DFT results

Within PET-OMat-S (machine-learned potential), ordered Ge₀.₁₂₅Si₀.₈₇₅C [P3m1] is found to have an incompressibility of 205 GPa.